We ran PBE on UTc2Sn [P63/mmc] and found that its formation enthalpy is -0.11 eV atom⁻¹. When CdPtF6 [R-3] is calculated with r²SCAN, the formation enthalpy is -1.92 eV atom⁻¹. We ran r2SCAN+U+rVV10 on Rb2CoPdCl6 [Fm-3m] and found that its formation enthalpy is -1.42 eV atom⁻¹. We ran r²SCAN on KMn2FeS4 [P2/c] and found that its formation enthalpy is -1.06 eV atom⁻¹. When AlBO3 [C2/c] is calculated with r²SCAN, the formation enthalpy is -2.91 eV atom⁻¹. When Sr5Mn2O9 [Imm2] is calculated with r2SCAN+U, the formation enthalpy is -2.68 eV atom⁻¹. When AuOCl [R-3] is calculated with PBE, the formation enthalpy is -0.21 eV atom⁻¹. We ran r2SCAN+U on MnSnWO6 [P42nm] and found that its formation enthalpy is -2.08 eV atom⁻¹. We ran r2SCAN+rVV10 on WOCl3 [P42nm] and found that its formation enthalpy is -1.49 eV atom⁻¹. In experiments on WOCl3 (phase not stated), the formation enthalpy is -694.1 kJ/mol (single crystal). When scheelite LuNbO4 is calculated with r2SCAN+rVV10, the formation enthalpy is -3.48 eV atom⁻¹. When Th2USb2As3 [P4/nmm] is calculated with r²SCAN, the formation enthalpy is -1.14 eV atom⁻¹. When Li2MnSiO4 [I-4] is calculated with r2SCAN+U, the formation enthalpy is -2.60 eV atom⁻¹. When Cd2CoO4 [Fd-3m] is calculated with r2SCAN+U, the formation enthalpy is -1.05 eV atom⁻¹. When TlBiO2 [C2/c] is calculated with HSE06+D3, the formation enthalpy is -0.90 eV atom⁻¹. When Y2ScC4S [Imm2] is calculated with r²SCAN, the formation enthalpy is -0.83 eV atom⁻¹. We ran r2SCAN+rVV10 on In(OH)3 [Cc] and found that its formation enthalpy is -1.39 eV atom⁻¹. In experiments on In(OH)3 (Im-3), the formation enthalpy is -895 kJ/mol, or -1.33 eV/atom (298 K). When LiNi2(PO4)2 [Amm2] is calculated with r²SCAN, the formation enthalpy is -1.97 eV atom⁻¹. We ran r²SCAN on ThTaN3 [Imma] and found that its formation enthalpy is -1.69 eV atom⁻¹. When PaPt3 [Pm-3m] is calculated with PBE, the formation enthalpy is -0.87 eV atom⁻¹. We ran r2SCAN+rVV10 on β-TeO3 and found that its formation enthalpy is -1.01 eV atom⁻¹. In experiments on it, the formation enthalpy is -348 kJ/mol (298 K). We ran r2SCANh on AgCuSiS3 [Cc] and found that its formation enthalpy is -0.54 eV atom⁻¹. When Na2AgAuS2 [C2/c] is calculated with r²SCAN, the formation enthalpy is -0.77 eV atom⁻¹. When KHSO4 [P212121] is calculated with r²SCAN, the formation enthalpy is -1.66 eV atom⁻¹. Measurements on KHSO4 (Pbca) find a formation enthalpy of -277.1 kcal/mol. When NaMn2F5 [P-42m] is calculated with r²SCAN, the formation enthalpy is -2.62 eV atom⁻¹. We ran r²SCAN on LiAsN2 [Pna21] and found that its formation enthalpy is -0.25 eV atom⁻¹. When Ce2MgNi2 [P4/mbm] is calculated with r²SCAN, the formation enthalpy is -0.25 eV atom⁻¹. We ran r2SCAN+U on Li3Co2RuO6 [C2/m] and found that its formation enthalpy is -1.66 eV atom⁻¹. We ran PBE on Li2V5F12 [P312] and found that its formation enthalpy is -2.52 eV atom⁻¹. When Li2TiSiO5 [P-1] (treated as non-magnetic) is calculated with r2SCAN+U, the formation enthalpy is -2.95 eV atom⁻¹. We ran r²SCAN on AgAsF6 [R-3m] and found that its formation enthalpy is -2.07 eV atom⁻¹. When LaBO3 [Pnma] is calculated with PBE, the formation enthalpy is -3.08 eV atom⁻¹. When Ti4NbOs2Cu [P4/mmm] is calculated with LDA, the formation enthalpy is -0.37 eV atom⁻¹.